{"formula": "bare Mo(110) versus amorphous SiO2 with 4.1 OH per nm²", "case": "initial uptake of Mo(CO)6 after the inhibitor hexafluoroacetylacetone (enol) (100 Pa; a full layer wherever it stays), precursor at 10 Pa", "xc": "transition-state theory on optB88-vdW//r²SCAN+rVV10 (no better than guessing on published processes)", "remark": "r2SCAN+rVV10 missed its lab check on sticking probabilities; first steps on ideal surfaces, not a film's selectivity; one patch of a glass that a learned potential made; the slab has a lower form; this approach missed its lab check on selectivity; uptake on Mo(110) is rough", "log10 of the ratio of the uptake rate on Mo(110) to that on SiO2 at 150 °C": -32.6, "log10 of the ratio of the uptake rate on Mo(110) to that on SiO2 at 250 °C": -26.7, "log10 of the ratio of the uptake rate on Mo(110) to that on SiO2 at 350 °C": -22.7}